DFT results

crystal & symmetry & case & theory & remark & work function [eV] \\
\hline
V₄MoPt₅ & P4/mmm & (101) face, 10.6 Å slab & DFT (r2SCAN) & doubtful: the cell isn't fully relaxed & 4.46 \\